Simulation summary

| compound | space group | method | result |
|---|---|---|---|
| Ni$_6$HfGe$_6$ | P6/mmm | DFT (PBEsol) | bulk modulus B$_0$ 172 GPa |
| Zn$_4$CoHf$_5$ | P4/mmm | DFT (r2SCAN) | lattice parameter a 3.237 Å; unit-cell edge length c 16.37 Å; D$_{calc}$ 11.74 g/cm3; mean NN distance 2.802 Å; shortest interatomic distance 2.739 Å |